First-principles data

DFT (LDA) gives Zr2I3Br3 in Pm (remark: doubtful: it includes the strain energy of another functional's geometry) a formation energy of -1.55 eV/atom. PBE+U predicts that NaCrV2O7 in P2/c, No. 13 has a formation energy of -2.33 eV/atom. DFT-PBEsol predicts that W3GeSi5 in Cm, No. 8 (remark: doubtful: it includes the strain energy of another functional's geometry) has a formation energy of -0.33 eV/atom. SevenNet-l3i5 (machine-learned potential) predicts that Cu2NF in P-4m2, No. 115 has a formation energy of -0.10 eV/atom. DFT-PBE predicts that HfTi2Mo3N6 in P3m1, No. 156 has a formation energy of -0.88 eV/atom. DFT-PBEsol predicts that Na6CS in R-3m has a formation energy of 0.25 eV/atom. DFT-PBEsol gives HfNb4VN6 in P3m1 a formation energy of -1.32 eV/atom. DFT (LDA) gives CoNi4Si10 in R-3m a formation energy of -0.43 eV/atom. DFT-PBE gives PbAl2ZrO6 in R32, No. 155 a formation energy of -2.54 eV/atom. DFT-PBE gives Zr2TiC3 in P-3m1, No. 164 a formation energy of -0.86 eV/atom. MACE-MPA-0+D3(BJ) (machine-learned potential) gives InGa3TeSe3 in P3m1 a formation energy of -0.48 eV/atom. DFT-PBEsol gives ZrMnGa2 in Cmmm a formation energy of -0.32 eV/atom. DFT-PBE gives CdZnSn2Sb4 in Aem2, No. 39 a formation energy of -0.03 eV/atom. PET-OMat-S (machine-learned potential) gives ZrWN2 in P-3m1, No. 164 a formation energy of -0.80 eV/atom. DFT (LDA) gives IrNi3CuAl5 in P4mm, No. 99 (remark: doubtful: it includes the strain energy of another functional's geometry) a formation energy of -0.65 eV/atom. r2SCAN+rVV10 predicts that TiSn3Te8 in P-3m1, No. 164 (remark: doubtful: it includes the strain energy of another functional's geometry) has a formation energy of -0.27 eV/atom.